A (100)-oriented film of Ge1 Ru2 Ta1 (ca. 8 Å thick, in the ordered crystal's own setting, outermost Ru sites occupied by Fe) was studied in DFT (PBEsol), where its total magnetic moment per atom equals 0.37 Bohr magnetons per atom. Within SevenNet-l3i5 (machine-learned potential), YSc4Ir5 (space group P4/mmm) is found to have a volume of 17.6 A^3/atom.